formula & symmetry & theory & volume [Å³/atom] \\
\hline
Nb$_4$MoSi$_2$P & I4/mcm, no. 140 & r2SCAN meta-GGA & 15.4 \\
LuHfB$_4$ & P6/mmm, no. 191 & r2SCAN meta-GGA & 10.5 \\